Calculated properties

| compound | symmetry | case | theory | lattice constant a [Å] | unit-cell parameter b [Å] | c [Å] | mass per unit volume [g cm⁻³] | average distance from each atom to its closest neighbor [Å] | d_min(Cl–first shell) [Å] |
|---|---|---|---|---|---|---|---|---|---|
| CuAlCl2Br2 | Cm, no. 8 | uniaxially strained by +1% along [010] | PBE+D3(BJ) | 12.03 | 3.612 | 6.534 | 3.806 | 2.390 | 2.258 |